First-principles data

formula	case	functional	remark	result
F dopant at the O site of amorphous In-Ga-O with cation ratio In:Ga = 2:1	relative to half a molecule each of F<sub>2</sub> and O<sub>2</sub>, electron chemical potential at the CBM, O site with original nearest neighbours Ga at 1.92, 1.93 Å and In at 2.12, 2.17 Å	r²SCAN	a learned potential made the glass; not checked against measurements; one site in one model	charged-state formation energy (q = +1) -0.91 eV; charged-state formation energy (q = -1) 2.68 eV
F_O in a-InGaZnO<sub>4</sub>	on the site of the oxygen atom that had bonds of 1.86, 1.97 and 2.21 Å to Ga, Zn and In, E<sub>F</sub> at the bottom of the conduction band, with respect to ½F<sub>2</sub> and ½O<sub>2</sub>	HSE06	a learned potential made the glass; not checked against measurements; one site in one model; includes a lasting rearrangement of the glass	charged-state formation energy (q = -1) 0.95 eV
interstitial O in amorphous In-Ga-Zn oxide (In:Ga:Zn = 3:1:1)	at a site where it rests at charge 0 as a peroxide ion, with O bonded to Ga at 1.95 Å, Zn at 2.14 Å, In at 2.30 Å, and O bonded to Zn at 2.09 Å, In at 2.26 Å, In at 2.43 Å, Fermi level at the conduction band minimum, against ½O2	r²SCAN	a learned potential made the glass; not checked against measurements, and a related check on crystals missed; one site in one model; includes a lasting rearrangement of the glass	charged-state formation energy (q = -2) -0.44 eV
O-site N dopant in amorphous InGaZnO (In/Ga/Zn = 2/1/3)	O site, original bond lengths 1.78 Å (Ga), 1.88 Å (Zn), 1.97 Å (Zn), Fermi energy at the CBM, relative to ½N<sub>2</sub> and ½O<sub>2</sub>	HSE06	a learned potential made the glass; not checked against measurements, and a related check on crystals missed; one site in one model	charged-state formation energy (q = +1) 4.90 eV; charged-state formation energy (q = -1) 4.23 eV
CHCHCHCHCH on Ru(10-11)	-	optB88-vdW//rev-vdW-DF2	the same calculation in rev-vdW-DF2 missed its lab check	E<sub>f</sub> (vs. CH<sub>4</sub>(g), H<sub>2</sub>(g)) 3.48 eV
Ta(CH<sub>3</sub>)Cl<sub>2</sub> adsorbed on the (10-12) facet of TaSi<sub>2</sub> with Si as the terminating layer	-	RPBE//rev-vdW-DF2	the same calculation in rev-vdW-DF2 missed its lab check; the surface itself rearranges	E<sub>f</sub> (vs. Ta(s), CH<sub>4</sub>(g), HCl(g), H<sub>2</sub>(g)) -1.49 eV
HCOO adsorbed on CO-precovered Rh(111) with 6.0 CO per nm²	cell cross-section 1.01 nm^2	optB88-vdW//rev-vdW-DF2	the same calculation in rev-vdW-DF2 missed its lab check on clean surfaces	E<sub>form</sub> (ref. H<sub>2</sub>O(g), CH<sub>4</sub>(g), H<sub>2</sub>(g)) 0.91 eV; E<sub>ads</sub> − E<sub>ads</sub>(clean surface), positive if weaker -0.07 eV
Mo((CH3)3CN)2(N(CH3)2)2(NH3) adsorbed on Mo/N-terminated β-Mo2N(001)	-	RPBE//rev-vdW-DF2	the same calculation in rev-vdW-DF2 missed its lab check; the program warned about an electronic state	E<sub>f</sub> (vs. Mo(s), CH<sub>4</sub>(g), NH<sub>3</sub>(g), H<sub>2</sub>(g)) 12.55 eV
CH<sub>3</sub>CH<sub>2</sub>CH(ads) on Si-terminated TiSi<sub>2</sub>(111), C54 phase	-	RPBE//rev-vdW-DF2	the same calculation in rev-vdW-DF2 missed its lab check	E<sub>f</sub> (vs. CH<sub>4</sub>(g), H<sub>2</sub>(g)) 2.98 eV
CH3C(CH)N adsorbed on Al/Ni-terminated NiAl(110)	-	r2SCAN+rVV10//rev-vdW-DF2	the same calculation in rev-vdW-DF2 missed its lab check	E<sub>form</sub> (ref. CH<sub>4</sub>(g), NH<sub>3</sub>(g), H<sub>2</sub>(g)) 3.42 eV
F interstitial in 2:1:1 (In:Ga:Zn) amorphous In-Ga-Zn oxide	fluoride site in the -1 state, F–cation distances 2.02 Å (Zn) and 2.13 Å (In), E<sub>F</sub> at the CB edge, ref. ½F<sub>2</sub>	HSE06 (relaxed in HSE06)	a learned potential made the glass; not checked against measurements; one site in one model; includes a lasting rearrangement of the glass	charged-state formation energy (q = -1) -2.80 eV
Al(CH3)2Cp adsorbed on Al/Ir-terminated IrAl(110)	-	RPBE//rev-vdW-DF2	the same calculation in rev-vdW-DF2 missed its lab check	formation energy (against Al(CH3)2Cp(g)) -1.20 eV; formation energy E<sub>f</sub> with respect to solid aluminum and gaseous CH<sub>4</sub> and H<sub>2</sub> 6.62 eV
Cl dopant at the O site of amorphous Ga-Zn-O with cation ratio Ga:Zn = 1:5	relative to half a molecule each of Cl<sub>2</sub> and O<sub>2</sub>, electron chemical potential at the CBM, O site with original nearest neighbours Ga at 1.80, 1.82 Å and Zn at 1.96 Å	r²SCAN	a learned potential made the glass; not checked against measurements; one site in one model; the ion has left its site, so it's more like an interstitial near a neutral vacancy; includes a lasting rearrangement of the glass	charged-state formation energy (q = -1) 2.76 eV
O interstitial in amorphous In-Zn-O (In:Zn = 1:3)	at a site where it rests at charge 0 as a peroxide ion, with O bonded to Zn at 2.06 Å, Zn at 2.06 Å, In at 2.40 Å, and O bonded to Zn at 1.96 Å, Zn at 2.16 Å, Zn at 2.24 Å, Fermi level at the conduction band minimum, against ½O2	r²SCAN	a learned potential made the glass; not checked against measurements, and a related check on crystals missed; one site in one model	charged-state formation energy (q = 0) 0.61 eV
AlH3F adsorbed on Al/Rh-terminated RhAl(110)	-	optB88-vdW//rev-vdW-DF2	the same calculation in rev-vdW-DF2 missed its lab check	formation energy E<sub>f</sub> with respect to solid aluminum and gaseous HF and H<sub>2</sub> -3.80 eV
OH adsorbed on CH-precovered Ir(111) with 7.8 CH per nm²	cell cross-section 1.03 nm^2	optB88-vdW//rev-vdW-DF2	the same calculation in rev-vdW-DF2 missed its lab check on clean surfaces	E<sub>f</sub> (vs. H<sub>2</sub>O(g), H<sub>2</sub>(g)) 0.19 eV; E<sub>ads</sub> − E<sub>ads</sub>(clean surface), positive if weaker 0.01 eV
SiI2N(C(CH3)(NCH3))(CH3) adsorbed on Ni/Si-terminated NiSi(111)	-	RPBE//rev-vdW-DF2	the same calculation in rev-vdW-DF2 missed its lab check; some starts fell apart, so it may be short-lived	formation energy referenced to gas-phase CH<sub>4</sub>, NH<sub>3</sub>, SiH<sub>4</sub>, HI and H<sub>2</sub> 3.37 eV
C(CH<sub>3</sub>)CH<sub>2</sub>CH<sub>2</sub>CH<sub>2</sub>CHCH ring adsorbed on Mo(110)	-	optB88-vdW//rev-vdW-DF2	the same calculation in rev-vdW-DF2 missed its lab check	E<sub>f</sub> (vs. CH<sub>4</sub>(g), H<sub>2</sub>(g)) 4.41 eV
N on O's site in amorphous In-Ga-Zn oxide (In:Ga:Zn = 1:4:1)	at an O site originally bonded to Ga at 1.81 Å, Ga at 1.87 Å, Zn at 1.94 Å, Fermi level at the conduction band minimum, against ½N2 and ½O2	HSE06	a learned potential made the glass; not checked against measurements, and a related check on crystals missed; a single hole may be bound too weakly; one site in one model	charged-state formation energy (q = 0) 4.71 eV
S on O's site near the interface of amorphous Al2O3 on monolayer MoS2	1.0 Å into the amorphous Al2O3 from interface 1, at a site bonded to 3 Al, Fermi level at the VBM of monolayer MoS2, against orthorhombic S8 and O2 molecules	r2SCAN+rVV10	one site in one model; not checked against measurements	ΔH<sub>f</sub> (q = 0) 3.17 eV
defect of charge +2 consisting of holes self-trapped as a peroxide in an amorphous oxide of indium, gallium and zinc in the atomic ratio 4:1:1	in the few-Å vicinity of a VBM O atom, initially threefold coordinated (Zn 1.98 Å, In 2.05 Å, In 2.13 Å), electron chemical potential at the CBM, w.r.t. the pristine film	r²SCAN	a learned potential made the glass; not checked against measurements, and a related check on crystals missed; one site in one model	charged-state formation energy (q = +2) 2.21 eV
HCO adsorbed on Mo/Si-terminated tetragonal MoSi2(110)	-	optB88-vdW//rev-vdW-DF2	the same calculation in rev-vdW-DF2 missed its lab check	E<sub>form</sub> (ref. CH<sub>4</sub>(g), H<sub>2</sub>O(g), H<sub>2</sub>(g)) 0.61 eV
Al(iPr-amd) adsorbed on Al-terminated θ-CuAl2(001)	iPr-amd: N,N'-diisopropylacetamidinate	optB88-vdW//rev-vdW-DF2	the same calculation in rev-vdW-DF2 missed its lab check	E<sub>f</sub> (vs. Al(s), CH<sub>4</sub>(g), NH<sub>3</sub>(g), H<sub>2</sub>(g)) 4.88 eV
Al(C2H5)Cl adsorbed on Al/Co-terminated CoAl(110)	-	r2SCAN+rVV10//rev-vdW-DF2	the same calculation in rev-vdW-DF2 missed its lab check; the slab's lower magnetic state isn't used	E<sub>f</sub> (vs. Al(s), CH<sub>4</sub>(g), HCl(g), H<sub>2</sub>(g)) -1.59 eV
CH<sub>2</sub>CNCH<sub>2</sub> on Cu(111)	-	rev-vdW-DF2	this method missed its lab check	E<sub>form</sub> (ref. CH<sub>4</sub>(g), NH<sub>3</sub>(g), H<sub>2</sub>(g)) 4.81 eV
F on O's site in amorphous In-Ga oxide (In:Ga = 1:2)	at an O site originally bonded to Ga at 1.90 Å, Ga at 1.90 Å, Ga at 1.97 Å, In at 2.54 Å, Fermi level at the conduction band minimum, against ½F2 and ½O2	HSE06 (relaxed in HSE06)	a learned potential made the glass; not checked against measurements; one site in one model; includes a lasting rearrangement of the glass	charged-state formation energy (q = -1) 1.94 eV
Ni(tmeda)Cl adsorbed on Si-terminated NiSi2(111)	tmeda: tetramethylethylenediamine	r2SCAN+rVV10//rev-vdW-DF2	the same calculation in rev-vdW-DF2 missed its lab check	energy of formation from Ni(s), CH<sub>4</sub>(g), NH<sub>3</sub>(g), HCl(g) and H<sub>2</sub>(g) 3.53 eV
O-site F dopant in amorphous InGaZnO (In/Ga/Zn = 1/1/2)	relative to half a molecule each of F<sub>2</sub> and O<sub>2</sub>, electron chemical potential at the CBM, O site with original nearest neighbours Ga at 1.84, 1.88 Å and Zn at 1.97 Å	HSE06 (relaxed in HSE06)	a learned potential made the glass; not checked against measurements; one site in one model	charged-state formation energy (q = -1) 0.99 eV
missing Ru atom in amorphous Ru<sub>80</sub>P<sub>20</sub>	averaged over sites	RPBE on r2SCAN geometries	not checked against measurements; a learned potential made the glass; sites were chosen for an easy hop of the host's atom	vacancy formation energy with μ_Ru = E<sub>bulk</sub>(Ru) 1.39 eV
N on O's site in amorphous In-Ga-Zn oxide (In:Ga:Zn = 2:3:1)	at an O site originally bonded to Ga at 1.81 Å, Ga at 1.87 Å, In at 2.25 Å, Fermi level at the conduction band minimum, against ½N2 and ½O2	HSE06	a learned potential made the glass; not checked against measurements, and a related check on crystals missed; one site in one model	charged-state formation energy (q = +1) 5.67 eV; charged-state formation energy (q = -1) 3.32 eV
interstitial Cl in amorphous In-Ga-Zn oxide (In:Ga:Zn = 1:3:2)	at a site where it rests at charge -1 as a chloride ion, with Cl bonded to Ga at 2.42 Å, In at 2.70 Å, Zn at 2.78 Å, Fermi level at the conduction band minimum, against ½Cl2	r²SCAN	a learned potential made the glass; not checked against measurements; one site in one model	charged-state formation energy (q = -1) -1.03 eV
one added water molecule (whole or as two hydroxyls) in amorphous In-Zn oxide (In:Zn = 1:5)	at a site beside a void where it rests at charge 0 as two hydroxyls, with O bonded to Zn at 1.98 Å, Zn at 2.01 Å, In at 2.25 Å, and O bonded to Zn at 1.98 Å, In at 2.24 Å, Fermi level at the conduction band minimum, against water vapour	DD-PBE0	a learned potential made the glass; not checked against measurements, and a related check on crystals missed; without dispersion; one site in one model	charged-state formation energy (q = 0) -1.79 eV